Computed values

compound, symmetry, system, functional, E_surf [J m⁻²]
NaCuTe2, P21/c, (100) surface, r2SCAN, 0.22
(10-10)-oriented Be2Pd3Li3 surface, "P-62m, No. 189", different surface termination, r2SCAN, 1.07
(114)-oriented Sn3TiGa8Mg4N16 surface, "I-4m2, No. 119", -, r2SCAN, 1.89
(001)-oriented Al5Ge surface, "Cmmm, No. 65", -, PBEsol, 0.95